Calculated properties

MgCoZn12 in C2/m, (110) face, 11.7 Å thick film / DFT-LDA / electron work function: 3.63 eV
wolframite-type FeMoO4, (001) face, 7.3 Å thick film / r²SCAN / surface energy per unit area: 0.96 J m-2
RbLiTeCl6 in P312 / HSE / a: 6.698 Å / c-axis length: 7.371 Å / ρ: 2.509 g/cm³ / mean nearest-neighbour (NN) spacing: 2.640 Å / smallest interatomic separation: 2.547 Å
Cs2BaI4 in C2/m, neutral vacant Cs site (Va_Cs), supercell size: 28 atoms / r²SCAN / average outward breathing displacement of the defect's nearest neighbours: 0.145 Å / greatest distance moved by any host atom: 0.377 Å
AgP3O8 in C2/m, Pt substituting for Ag, 1 in 4 / r²SCAN (remark: doubtful: two programs disagree under PBEsol) / largest atomic spin magnetic moment: 0.622 Bohr magnetons
Mg3Cd3Zn2O8 in Amm2, neutral Mg on the Cd site (Mg_Cd) (site 1 of 2), 32-atom supercell, referenced to the pure elements / MACE-MPA-0 (machine-learned potential) / E_form: -3.46 eV
MgZr3Ni8 in Cm, neutral Mg on the Zr site (Mg_Zr) (next to 1 Mg, 12 Ni and 3 Zr), 36-atom supercell, referenced to the pure elements / PET-OMat-S (machine-learned potential) / E_form: 0.61 eV
Au3In2Sn in P21/m / rev-vdW-DF2 / density of states N(E) averaged over approximately EF ± 0.4 eV: 0.324 states/eV per atom
CaAu2GaAl in I-4m2, (100) face, 6.2 Å thick film / r²SCAN / mean nearest-neighbour (NN) spacing: 2.660 Å / height difference between the highest and lowest nuclei in the film: 4.418 Å / smallest interatomic separation: 2.512 Å
LaYPS in R3m, Te substituting for S (Te_S), 1/7 substitution / HSE / density of states N(E) averaged over approximately EF ± 0.4 eV: 0.304 states/eV per atom
Ti5In2Bi in I4/mmm / r2SCAN+rVV10 / mean atomic volume: 18.6 Å³ per atom
Mg2Cd4S3Se3 in P2/m, neutral vacant Cd site (Va_Cd) (site 2 of 3), 24-atom supercell, referenced to the pure elements / GGA-PBEsol / E_form: 2.50 eV
Au3CuIn2 in P4mm, Ga substituting for In (next to 6 Au and 4 Cu), 1 in 8 / HSE / substitution energy E_sub: 0.07 eV
CsO in Cmce, (110) face, 8.0 Å thick film / HSE12s / theoretical VBM–CBM gap: 1.99 eV
Ti5TaCo6 in Cmmm, (010) face, 18.8 Å thick film / r²SCAN (remark: doubtful) / magnetization M: 0.39 μB per atom
GeAs2Te4 in R-3m, Fe substituting for Ge (Fe_Ge), x_Fe = 14.3% / rVV10 / total magnetic moment per cell: 4 Bohr magnetons / largest atomic spin magnetic moment: 3.093 Bohr magnetons